compound & theory & remark & activation barrier relative to the adsorbed reactant [eV] \\
\hline
the reaction CHNH* → CNH* + H* on Mo(321) & r2SCAN+rVV10//rev-vdW-DF2 & the same calculation in rev-vdW-DF2 missed its lab check & 0.60 \\